First-principles data

Formula  Case  Theory  Remark  Position of the +1/0 charge transition level relative to the valence-band maximum of 4H-SiC [eV]  +1/0 transition level below the CBM of 4H-SiC [eV]  Fermi level above the amorphous SiO₂ VBM at which charge states +1 and 0 have equal formation energy [eV]  Trap level (+1/0) below EC of a-SiO₂ [eV]
dangling bond of Si3≡C• type near the SiO₂ interface with both polar faces of 4H-SiC (model 2)  d = 0.9 Å into 4H-SiC, interface 2: SiO₂/C-face 4H-SiC(000-1)  HSE06  one site in one model; one charge is only metastable; this method failed its lab check  -0.25  3.39  2.47  5.00